1. bixbyite In2O3 (Ia-3), N on O's site next to Si on In's site, charge +1, spin 1/2, on the In site with 6 O at a mean 2.19 Å, about C1 symmetry, nucleus: In with 1 N at 2.08 Å and 5 O at 2.16 to 2.48 Å, 2.08 Å from the atom with the most spin: DD-PBE0 on HSE06 geometries (remark: this charge is never the stable one) e²Qq/h of ¹¹⁵In -285 MHz, local spin population from Voronoi analysis -0.009 electrons